{"compound": "CrB-type SiY", "space_group": "Cmcm", "system": "-1.2% (100) biaxial strain", "method": "DFT (PBE)", "near-Fermi-level density of states (DOS, window half-width ≈ 0.2 eV) [states/eV per atom]": 0.518, "⟨v_F⟩ [10⁵ m/s]": 4.405, "strain energy [meV per atom]": 3.659, "direction-averaged in-plane stress σ_ip (positive for tension) [GPa]": -2.292}
{"compound": "Mg2Pb", "space_group": "Fm-3m", "system": "-1.5% strain applied along the [001] axis", "method": "DFT (PBE)", "near-Fermi-level density of states (DOS, window half-width ≈ 0.2 eV) [states/eV per atom]": 0.101, "strain energy [meV per atom]": 0.859, "uniaxial stress (tension positive) [GPa]": -0.673}
{"compound": "AlBNSb", "space_group": "R3m", "method": "DFT (PBEsol)", "near-Fermi-level density of states (DOS, window half-width ≈ 0.2 eV) [states/eV per atom]": 0.147, "⟨v_F⟩ [10⁵ m/s]": 5.249}
{"compound": "Pb2Rh", "space_group": "I4/mcm", "method": "DFT (PBE)", "near-Fermi-level density of states (DOS, window half-width ≈ 0.2 eV) [states/eV per atom]": 0.571}